Calculations on monoclinic AgCdGaTe₃ (space group Cm) with r2SCAN+rVV10 yield an elastic constant (C44) of 18.1 GPa, an elastic constant (C55) of 17.1 GPa, an elastic constant (C66) of 10.7 GPa, an elastic constant (C15) of -2.3 GPa, an elastic constant (C25) of -5.1 GPa and an elastic constant (C35) of 6.4 GPa.